Computed values

PET-OMat-S (machine-learned potential) gives ScTiN2 (space group P4/mmm) (at 10 gigapascals) a lowest zone-center optical phonon frequency (negative if imaginary) of 286.9 1/cm.